DFT results

CH3CH* → CH3C* + H* on Ru(0001) by harmonic transition-state theory on r2SCAN+rVV10//rev-vdW-DF2 (remark: the same calculation in rev-vdW-DF2 missed its lab check on barriers) => log10 of the forward rate coefficient in s⁻¹ at 200 °C 13.0, log10 of the forward rate coefficient in s⁻¹ at 300 °C 13.1, log10 of the forward rate coefficient in s⁻¹ at 400 °C 13.1, base-10 logarithm of the per-site reverse rate constant in s⁻¹ at 300 °C and unit coverages 5.3
surface reaction AlH3Cl(ads) + NiCl(ads) → AlH2Cl(ads) + NiHCl(ads) on Al/Ni-terminated NiAl(110) by harmonic transition-state theory on RPBE//rev-vdW-DF2 => 200 °C forward rate constant per site at unit coverages, log10(k/s⁻¹) 9.4, 300 °C forward rate constant per site at unit coverages, log10(k/s⁻¹) 10.0, 400 °C forward rate constant per site at unit coverages, log10(k/s⁻¹) 10.5, base-10 logarithm of the per-site reverse rate constant in s⁻¹ at 300 °C and unit coverages 8.4
the reaction Al(N(CH3)2)3Cl* → Al(N(CH3)2)3* + Cl* on Al-terminated RuAl(100) by harmonic transition-state theory on rev-vdW-DF2 (remark: this method missed its lab check on barriers) => log10 of the forward rate coefficient in s⁻¹ at 200 °C 3.7, log10 of the forward rate coefficient in s⁻¹ at 300 °C 5.4, log10 of the forward rate coefficient in s⁻¹ at 400 °C 6.6, base-10 logarithm of the per-site reverse rate constant in s⁻¹ at 300 °C and unit coverages 4.6
*AlI → *Al + *I on the mixed Al/Co-terminated CoAl(110) surface by harmonic transition-state theory on optB88-vdW//rev-vdW-DF2 (remark: the same calculation in rev-vdW-DF2 missed its lab check on barriers; an earlier saddle may be higher) => log10 of the forward rate coefficient in s⁻¹ at 200 °C 7.6, log10 of the forward rate coefficient in s⁻¹ at 300 °C 8.4, log10 of the forward rate coefficient in s⁻¹ at 400 °C 9.0, base-10 logarithm of the per-site reverse rate constant in s⁻¹ at 300 °C and unit coverages 8.0, log10 of the reactive sticking coefficient at 300 °C 0.0